Calculated properties

HSE06 on r²SCAN geometries predicts that an O atom (neighbours Zn at 1.90 Å (which has 4 O), In at 2.04 Å (4 O), In at 2.15 Å (5 O); 2.36 Å from the defect) at an O vacancy with one H 4.1 Å away (charge 0; as H on metal; the missing O was bonded to 2 In and 1 Zn; the metals nearest to the vacant site are In at 1.8 Å, In at 1.9 Å, Zn at 2.2 Å, Zn at 2.5 Å and In at 3.5 Å) in low-density amorphous structure of InGaZnO$_{4}$ at 5.24 grams per cubic centimetre (remark: a learned potential made the glass; this form is never the stable one in HSE06) has a s-orbital spin population in the atom's PAW sphere of 0.005 electrons and a p component of the local spin magnetization in the PAW sphere of 0.082 electrons.